DFT results

WNi$_7$ [I4/mmm, no. 139] by r2SCAN meta-GGA → crystallographic density D$_x$ 11.16 g/cm^3, average distance from each atom to its closest neighbor 2.464 Å, a 3.563 Å, unit-cell parameter c 13.94 Å, average nearest-neighbor distance at the 12-coordinate Ni site 2.500 Å
C$_{14}$H$_{16}$Cl$_2$N$_2$O$_6$ [P$\bar{1}$, no. 2], under biaxial strain of +1.2% in the (100) plane by r2SCAN+D3(BJ) → largest C–ligand distance in the first coordination shell 1.515 Å